Calculated properties

Zn5Se2Te3 (R3m) by Stillinger-Weber (force field) → elastic constant C44 26.49 GPa, ν_H 0.319, speed of sound (longitudinal, polycrystalline) 4.542 km/s, transverse sound velocity v_t of the polycrystalline aggregate 2.341 km/s, θ_D from the mean sound velocity 263.0 K
CdTeO4 (F-43m), at 1.5 GPa by r2SCAN+rVV10 → calculated E_g^dir 2.727 eV
MnFePt6 (P4/mmm) by DFT-PBEsol → E_f -0.3 eV atom⁻¹
Hf3ZrO8 (Cmmm), at 15 gigapascals by PBE0@PBE → calculated electronic band gap 6.3 eV
TlMnGe2O6 (C2/c) by PBE+U → volume per atom 14 A^3/atom
Fe2CoNi (Cm), at 10 gigapascals by DFT (LDA) → total magnetic moment per atom 1.8 μ_B/atom
YTaCu2Si4 (P4mm) by optB88-vdW → volume per atom 16 A^3/atom
Ga5Al3P4As4 (P1), lattice parameters set to In5Al3P4As4 values by DFT-HSE06 → calculated E_g^dir 1.295 eV
Mg4S2SeTe (P3m1) by PBE+D3 → calculated electronic band gap 1.4 eV
Fe2P3O10 (P2_1/m) by PBE+U → E_f -2.4 eV atom⁻¹
titanium orthosilicate (I4_1md) by DFT-PBE → electron effective mass m* 1.98 m0
Cr3Si (Pm-3n), +4.5% shear strain between [110] and [001] by DFT (LDA) → DOS near E_F (about ±0.2 eV) 0.681 states/eV per atom
SrAl2B2O7 (R32) by DFT (LDA) (remark: doubtful) → hole effective mass m_h* harmonically averaged over directions 4.553 m0
ε-Ti2N (P42/mnm), -2.4% biaxial strain in the (001) plane, other dimensions held by DFT-r2SCAN → DOS near E_F (about ±0.2 eV) 0.440 states/eV per atom, elastic strain energy 25.39 meV/atom, average in-plane stress (tensile positive) -14.20 GPa
strontium iron niobate (P4/mmm) by PET-OMat-S (machine-learned potential) (remark: not the ground state) → volume per atom 13 A^3/atom
In3GaN4 (Pm) by GFN1-xTB (tight binding) → volume per atom 16 A^3/atom
LuW6Sn6 (P6/mmm) by DFT-PBEsol → volume per atom 19 A^3/atom
YInN2 (P4/mmm) by PET-MAD-S 1.6 (machine-learned potential) → Hill shear modulus 107.2 GPa, VRH-averaged elastic modulus E 263.2 GPa, elastic constant C11 321.5 GPa, elastic constant C12 73.07 GPa, elastic constant C13 91.17 GPa, elastic constant C33 297.9 GPa
SnSi7C4Ge4 (P3m1), +1.6% biaxial strain in (0001), no Poisson relaxation by DFT-PBE → DOS near E_F (about ±0.4 eV) 0.113 states/eV per atom
SrCd2F6 (P-3m1), on the lattice of SrCa2F6 by DFT-PBEsol → elastic constant C33 122.1 GPa, elastic constant C44 39.49 GPa, ν_H 0.353, speed of sound (longitudinal, polycrystalline) 4.732 km/s, transverse sound velocity v_t of the polycrystalline aggregate 2.254 km/s, θ_D from the mean sound velocity 312.1 K
ZrHf2SSe5 (P3m1), +1% uniaxial deformation along [0001] by r2SCAN+rVV10 → elastic strain energy 0.261 meV/atom, σ_uniaxial (tensile > 0) 0.329 GPa
NaLiB2O4 (I-4) by DFT-PBE → volume per atom 8 A^3/atom
SeCrO6 (P4cc), at 2.5 gigapascals by DFT-PBEsol → a 4.712 angstrom, lattice parameter c 8.555 angstrom, calculated density 3.969 g/cm^3, average distance from each atom to its closest neighbor 1.688 angstrom, average distance from the Se site to its 5 nearest neighbors 1.751 angstrom
In8Te2Se5S, ultrathin sheet, +1.5% in-plane uniaxial strain perpendicular to the shortest lattice vector by HSE06@PBE → electron affinity 4.0 eV